Calculated properties

FePt2Ni [P4/mmm], under biaxial strain of -0.5% in the (001) plane by PBEsol => lowest q = 0 optical phonon frequency ν_opt (minus sign if imaginary) 101.8 cm-1